Crystal; Symmetry; System; Functional; Volume per atom [A^3/atom]
Mg₃ZnSeTe₃; R3m; -; r²SCAN+D3(BJ)-ATM; 30.1
L21 MnCo₂Ge; -; -; r2SCAN; 11.5
BaMg2AsSb; P3m1; -; vdW-DF; 31.4
Ti5Pd; Cmmm; +1% uniaxial strain along [100]; r2SCAN; 16.5